Computed values

InGaAl2Sb4 in Amm2 by DFT-r2SCAN → cell length a 4.427 Å, b lattice parameter 8.865 Å, lattice constant c 24.96 Å
vanadium gold copper carbide V4AuCuC2 in P-6m2, #187, (11-20) slab, slab thickness = 4.3 Å by DFT-PBEsol → surface energy per unit area 2.75 J/m²